Calculated properties

- BiGa2Se4 (space group P4/nnc): r²SCAN+rVV10 shifted to the HSE06 gap long-wavelength limit of the optical refractive index n_∞ 2.87, high-frequency dielectric constant ε_∞ 8.21, index of refraction n for 589 nm light 3.18, birefringence Δn at long wavelengths 0.077, 589 nm birefringence 0.126, Abbe no. 6.7
- AuHg3Br (space group R-3m): r²SCAN+rVV10 mean Bader charge on gold atoms -0.17 e, mean Bader charge on mercury atoms 0.24 e, mean Bader charge on bromine atoms -0.55 e
- C16H18Cl2O2Sn (space group P-1): r²SCAN+rVV10 shifted to the HSE06 gap n(589 nm) at 37° from the a axis 1.72, n at 589 nm along the indicatrix axis 46° from the crystallographic c axis 1.82, refractive index n at 18° from [010] (λ = 589 nm) 1.87
- BiRh2Te2 (space group P63/mmc): HSE06 calculated electronic band gap 0.00 eV
- Cu2AgIn (space group Fm-3m): r²SCAN unscreened intraband plasma energy 8.99 eV, lowest bulk plasmon energy 2.27 eV, width of the transparent window on the high-energy side of the plasmon 0.00 eV, localized surface plasmon resonance quality factor −ε_1/ε_2 at 633 nm 8.5, solar absorptance at zero transmittance 20 %, visible light transmittance of a 10 nm film 68 %
- ZrGeSb (space group P4/nmm): r²SCAN shear modulus 78.8 GPa, elastic modulus 189 GPa, Poisson ratio 0.20, crystallographic density D_x 7.46 g/cm^3, hydrostatic bulk modulus 105 GPa, A_U 0.13
- BaAm(PO4)2 (space group C2/c): r²SCAN principal component of the electric field gradient at the barium site -8.63 ×10²¹ V/m², EFG asymmetry (Ba) 0.53, unsigned quadrupole coupling constant (QCC) of Ba 49.3 MHz, max. NQR freq. (Ba) 25.8 MHz, principal component of the electric field gradient at the phosphorus site -0.85 ×10²¹ V/m², EFG asymmetry (P) 0.49
- Y8IrAg2 (space group C2/m): r²SCAN density of states at the Fermi level 0.65 per eV per atom
- La2Zn3Al5 (space group P-4m2): r²SCAN aluminum 3p occupation number per atom 2.3, centroid of the occupied Al 3p PDOS (E_F = 0) -3.12 eV
- Ra2NbMoO6 (space group Fm-3m): r²SCAN+U volume 14.4 Å3/atom
- V7Pt (space group I4/mmm): r²SCAN bulk elastic modulus 218 GPa
- BiSb2 (space group Cm): r²SCAN+rVV10 intensity reflection coefficient at 450 nm 79 %, intensity reflection coefficient at 550 nm 77 %, intensity reflection coefficient at 633 nm 72 %, intensity reflection coefficient at 650 nm 71 %
- ZnFeSnO4 (space group P4122): r²SCAN+U highest spin moment in any atom-centred sphere 3.34 μ_B, mean spin splitting ⟨ΔE_s⟩ of the filled bands (topmost 1 eV) 0.003 eV, average spin splitting within 1 eV above the conduction band minimum 0.003 eV, relative energy of the lowest-lying non-altermagnetic spin structure (lowest altermagnet taken as zero) -0.3 meV per magnetic atom
- YAu2In4 (space group P21/m): r²SCAN E_form -0.48 eV per atom
- Sr3CuZn3 (space group C2/m): r²SCAN density of states at the Fermi level 0.70 per eV per atom
- CaPt2Cu3 (space group P6/mmm): r²SCAN platinum 5d occupation number per atom 9.3, centroid of the occupied Pt 5d PDOS (E_F = 0) -2.88 eV, copper 3d occupation number per atom 9.8, centroid of the occupied Cu 3d PDOS (E_F = 0) -2.64 eV